{"compound": "Pd2Ni4ZnCd5", "space_group": "I4/mmm", "system": "at 4.5 GPa", "method": "r2SCAN", "cell parameter a [angstrom]": 4.152, "c-axis length [angstrom]": 20.12, "density [g/cm³]": 10.29, "average distance from each atom to its closest neighbor [angstrom]": 2.630, "shortest Cd–neighbor distance in the first coordination shell [angstrom]": 2.547, "d_max from Cd to its first coordination shell [angstrom]": 3.171}
{"compound": "Ti2Mo2C3", "space_group": "C2/m", "system": "+1.5% biaxial strain in the (001) plane", "method": "r2SCAN", "cell parameter a [angstrom]": 10.21, "b [angstrom]": 3.092, "c-axis length [angstrom]": 5.241, "density [g/cm³]": 6.635, "average distance from each atom to its closest neighbor [angstrom]": 2.095, "shortest Mo–neighbor distance in the first coordination shell [angstrom]": 2.100}
{"compound": "K2PtS2 (potassium platinum sulfide)", "space_group": "Cmc2_1, orthorhombic", "system": "P = 3 GPa", "method": "r2SCAN", "cell parameter a [angstrom]": 3.586, "b [angstrom]": 11.26, "c-axis length [angstrom]": 11.51, "density [g/cm³]": 4.822, "average distance from each atom to its closest neighbor [angstrom]": 2.649, "shortest K–neighbor distance in the first coordination shell [angstrom]": 3.025}
{"compound": "Co2RuSi2 (cobalt ruthenium silicide)", "space_group": "I4/mmm, tetragonal", "system": "+1% (001) biaxial strain", "method": "r2SCAN", "cell parameter a [angstrom]": 3.516, "c-axis length [angstrom]": 9.879, "density [g/cm³]": 7.482, "average distance from each atom to its closest neighbor [angstrom]": 2.306, "shortest Co–neighbor distance in the first coordination shell [angstrom]": 2.197, "d_max from Co to its first coordination shell [angstrom]": 2.486}
{"compound": "BaPb2V6O18 (barium lead vanadium oxide)", "space_group": "C2, monoclinic", "method": "HSE06", "cell parameter a [angstrom]": 8.329, "b [angstrom]": 12.70, "c-axis length [angstrom]": 7.852, "density [g/cm³]": 4.579, "average distance from each atom to its closest neighbor [angstrom]": 1.768, "conventional unit cell angle β [degrees]": 90.44}
{"compound": "B2NP", "space_group": "R3m, rhombohedral", "system": "-0.75% (0001) biaxial strain", "method": "r2SCAN", "cell parameter a [angstrom]": 2.894, "c-axis length [angstrom]": 28.59, "density [g/cm³]": 3.201, "average distance from each atom to its closest neighbor [angstrom]": 1.684, "shortest N–neighbor distance in the first coordination shell [angstrom]": 1.540, "d_max from N to its first coordination shell [angstrom]": 1.745}
{"compound": "W-Mo-Ir-Co compound WMoIrCo", "space_group": "Pmmm, orthorhombic", "system": "+1.2% (001) biaxial strain", "method": "r2SCAN", "cell parameter a [angstrom]": 3.843, "b [angstrom]": 3.851, "c-axis length [angstrom]": 3.800, "density [g/cm³]": 15.68, "average distance from each atom to its closest neighbor [angstrom]": 2.702, "shortest Co–neighbor distance in the first coordination shell [angstrom]": 2.702}
{"compound": "InAl3P3As", "space_group": "Pmm2, orthorhombic", "system": "+0.75% (001) biaxial strain", "method": "r2SCAN", "cell parameter a [angstrom]": 4.010, "b [angstrom]": 4.010, "c-axis length [angstrom]": 11.18, "density [g/cm³]": 3.357, "average distance from each atom to its closest neighbor [angstrom]": 2.419, "shortest In–neighbor distance in the first coordination shell [angstrom]": 2.536}